[rev-vdW-DF2] β-Si₃N₄(0001) with 6.0 NH₂/nm² and 6.0 NH/nm², band of the symmetric N-H stretch of NH2 bonded to Si (2 modes per cell) at the reacting site after the step N-MoF5* + NH3 → N-MoF4(NH2)* + HF (earlier: MoF6 binds at N-H and loses F as HF; one surface proton had also moved), cell area 1.5 nm² (remark: not checked against measurements; the product may have lower forms): IR intensity per cell from the dynamic dipole normal to the surface = 7.1 km/mol
[rev-vdW-DF2] (101) surface of α-cristobalite SiO₂ with 4.9 Q³ silanols/nm², band of the twist of NH2 bonded to Hf and N (mixed with the rock of NH2 bonded to Hf and N; bend of NH bonded to Hf and N; one mode per cell) at the reacting site after the step O-HfCl3* + N2H4 → O-HfCl2(NHNH2)* + HCl (earlier: HfCl4 binds at O-H and loses Cl as HCl), cell area 1.6 nm² (remark: not checked against measurements; the product may have lower forms): IR intensity per cell from the dynamic dipole normal to the surface = 5.5 km/mol